Compound; Space group; Case; Theory; Remark; a_iso(¹⁹F) [MHz]; ¹⁹F dipolar hyperfine coupling T (A∥ = A_iso + 2T) [MHz]
4H-SiC; -; F at the C position complexed with Ga at the Si position, 4H polytype, charge +1, spin 1/2, on the hexagonal site of Si and the quasi-cubic site of C, about C1 symmetry, nucleus: F with 2 Si at 1.87 to 1.88 Å, part of the defect, 2.57 Å from the atom with the most spin; r2SCAN on HSE06 geometries; "this charge is never the stable one; in a test radical the isotropic part was over 25% off the all-electron value"; 1630; 62.2
monoclinic HfO₂; P2₁/c, #14; F at the O position complexed with Mg at the Hf position, charge 0, spin 1/2, on the O site with 3 Hf at a mean 2.08 Å, about C1 symmetry, nucleus: F with 1 Mg at 2.07 Å and 2 Hf at 2.14 to 2.23 Å, part of the defect, 2.72 Å from the atom with the most spin; hybrid DFT (HSE06); "this charge is never the stable one; in a test radical the isotropic part was over 25% off the all-electron value"; 4.52; 6.68